Computed values

Calculations on the Cu4 Ge1 S4(010) surface (space group P21/c) with DFT-r2SCAN yield an ionization energy of 5.0 eV. With DFT-r2SCAN, we obtain for the nickel orthovanadate(100) surface (space group P21/c) an ionization energy of 7.2 eV. With DFT-r2SCAN, we obtain for the silver metaantimonate(001) surface (space group C2/m) an ionization energy of 5.6 eV. Calculations on the B5 Ge1 Si1(010) surface (space group Cm) with DFT-r2SCAN yield an ionization energy of 4.9 eV.